DFT results

| Crystal | Symmetry | Functional | Net magnetic moment [μB/atom] |
|---|---|---|---|
| Na12Fe12Te7SeO48 | R-3 | r²SCAN+rVV10 | 0.0 |